Simulation summary

Task: estimate the DFT (PBEsol) result for C_B in strontium iridium boride (SrIr₂B₂) [No. 70] (1 in every 12 substituted).
Answer: density of states within about 0.4 eV of the Fermi level 0.211 states/eV per atom

Task: estimate the DFT (LDA) result for Zn_Cu in Cr₃Cu₂SbS₈ [No. 166] (1 in every 4 substituted).
Answer: density of states within about 0.4 eV of the Fermi level 0.354 states/eV per atom, spin polarisation near the Fermi level 57.47 %, net spin moment of the cell 16 μB and largest spin moment on one atom 2.628 μB

Q: What does optB88-vdW give for Mn_Fe in AlFe₂B₂ MAB phase (1 in every 10 substituted)?
A: The density of states within about 0.4 eV of the Fermi level is 0.509 states/eV per atom, the spin polarisation near the Fermi level is 2.34 %, the net spin moment of the cell is 10.81 μB and the largest spin moment on one atom is 1.198 μB.

Q: What does hybrid DFT (HSE06) give for Ge substituting for B in BaScB2O6 [R-3] (1 in 8)?
A: The density of states within about 0.4 eV of the Fermi level is 0.322 states/eV per atom.

Task: estimate the SOGGA11 result for Bi_Pt (site 2 of 2) in zirconium tantalum platinum selenide (ZrTa₂Pt₂Se₁₀) [No. 156] (1 in every 6 substituted).
Answer: density of states within about 0.4 eV of the Fermi level 0.336 states/eV per atom

Q: What does optB88-vdW give for neutral v_Al in Sc-Pd-Zn-Al compound Sc₄PdZnAl₂ [No. 166] (32 atoms/cell)?
A: The density of states within about 0.4 eV of the Fermi level is 0.777 states/eV per atom.

Q: What does r2SCAN+SOC give for neutral Ge_Cu (5-fold site) in calcium copper gallium germanide (CaCu₂GaGe) [No. 44] (25 atoms/cell)?
A: The density of states within about 0.4 eV of the Fermi level is 0.312 states/eV per atom.

Task: estimate the DFT (PBEsol) result for neutral Pd_Ca in Pd₂CaGeSi [No. 129] (30 atoms/cell).
Answer: density of states within about 0.4 eV of the Fermi level 0.467 states/eV per atom